| Compound | Method | Remark | Result |
|---|---|---|---|
| matlockite-type BiOCl(001) with a Re(0001) overlayer | r2SCAN+rVV10 with HSE06 band edges | - | Schottky barrier height for electrons -0.03 eV |
| GaN(11-20) [P6_3mc] covered by CaMnO3(010) [Pnma] | r2SCAN+rVV10 | - | work of interfacial separation 3.11 J/m²; shortest distance across the interface 1.90 Å; interface dipole potential step ΔV 0.86 eV |
| P42/nmc ZrO2(001), distorted by relaxation, on Fm-3m HfN(100) | r2SCAN+rVV10 | this method missed its lab check | out-of-plane static permittivity of the film's bulk crystal 18.1; electronic contribution to the film material's bulk dielectric constant along the normal 4.73 |
| NbN(10-10) [P-6m2] on a CaS(100) [Fm-3m] substrate | r2SCAN+rVV10 with HSE06 band edges | this method failed a lab check: a barrier's change between two metals on one substrate | Schottky barrier height for electrons 3.01 eV; Schottky barrier height for holes 0.39 eV |
| Cu3NbSe4(110) [P-43m] covered by Pd4S(100) [P-42_1c] | r2SCAN+rVV10 | - | shortest distance across the interface 2.38 Å; interface dipole potential step ΔV -0.73 eV |
| interface of AlSb0.375As0.625 with GaSb0.8125As0.1875, strained to InP (001) | HSE06 + SOC | - | conduction band offset ΔE_c (positive if lower in the first layer) -0.073 eV; valence band offset ΔE_v (positive if lower in the second layer) -0.820 eV; calculated band gap E_g of the first layer 1.523 eV; calculated band gap E_g of the second layer 0.630 eV |
| AlInN2(100) [Pmc2_1] [wurtzite (11-20)]/CdS(110) [F-43m] stack | r2SCAN+rVV10 with HSE06 band edges | - | valence band offset ΔE_v (positive if lower in the substrate) -0.42 eV; conduction band offset ΔE_c (positive if lower in the substrate) -0.02 eV |
| Fm-3m Co(100) on F-43m ZnS(100) | r2SCAN+rVV10 with HSE06 band edges | this method failed a lab check: a barrier's change between two metals on one substrate | Schottky barrier height for electrons 2.01 eV; Schottky barrier height for holes 1.40 eV |
| largely disordered AlSc on amorphous ZrO2 with 4.5 O/nm² between them | r2SCAN | a learned potential made the glass; this method failed its lab check | eWF 3.443 eV |
| LaPt2–ZnO(10-10) interface | r2SCAN | - | interfacial energy γ -1.08 J/m² |
| P63/mmc Ti2AlN(10-10) on Fm-3m CaTe(100) | r2SCAN+rVV10 with HSE06 band edges | this method failed a lab check: a barrier's change between two metals on one substrate | Schottky barrier height for electrons 0.39 eV; Schottky barrier height for holes 1.63 eV |
| SiGe(110) [F-43m] covered by Ir2Si(100) [Pnma] | r2SCAN+rVV10 | this method failed a lab check: work of separation | work of interfacial separation 4.34 J/m² |